Simulation summary

formula & space group & functional & remark & result \\
\hline
Mn3CuSn2S8 & R3m & PBEsol & - & density of states N(E) averaged over approximately EF ± 0.4 eV 0.536 states/eV per atom; spin polarisation in the vicinity of the Fermi level -2.60 %; largest atomic spin magnetic moment 1.607 μ_B \\
Ag5In & R3m & PBEsol & doubtful & density of states N(E) averaged over approximately EF ± 0.4 eV 0.245 states/eV per atom \\